Simulation summary

## isolated Ru adatom on Ru(0001) with in-surface Sn at a concentration of 1/4 ML
GGA-PBEsol results
remark: functionals disagree on its spin; the added element's arrangement is assumed
minimum adatom–Ru distance in the ground-state adsorption geometry: 2.35 Å
Δz from the clean surface's topmost atom, at the most stable binding site: 1.14 Å
Bader charge at the most stable site: -0.11 e
absolute value of the Hirshfeld-projected spin moment on the adatom, most stable site: 0.00 Bohr magnetons